We ran HSE06 on Bi1 Cs2 Mg2 P1 (space group #99) and found that its calculated minimum direct band gap is 1.45 eV, its calculated E$_{gap}$ with SO coupling is 0.89 eV and its calculated lowest direct bandgap including spin-orbit interaction is 0.97 eV.